Task: estimate the RPBE+D3 result for Li3Bi (P63/mmc).
Answer: average volume per atom 20 Å^3/atom

Task: estimate the PBEsol result for Ba₂CaSn₃O₉ (Cmmm, no. 65).
Answer: average volume per atom 14 Å^3/atom